DFT results

Within PBEsol, Hf2NbSb in P4/mmm is found to have a min. optical phonon freq. at Γ (imag. as negative) of 98.66 cm-1, a basal-plane ρ_e-ph at room temperature of 27.66 μΩ-cm, a c-axis ρ_e-ph at room temperature of 17.38 μΩ-cm, a λ_e-ph of 0.337 and an electron mean free path at room temperature of 6.405 nm.

Within HSE06, B2 IrAl in Pm-3m (-2.25% uniaxial strain along [001]) is found to have a min. optical phonon freq. at Γ (imag. as negative) of 298.8 cm-1.

Within PBEsol, CsSe3Si in P-1 is found to have a min. optical phonon freq. at Γ (imag. as negative) of 39.51 cm-1, an average ε_∞ of 6.180 and a static refractive index n(0) averaged over directions of 2.486.

YSi2 in P6/mmm was studied in PBEsol, where its min. optical phonon freq. at Γ (imag. as negative) equals 137.2 cm-1.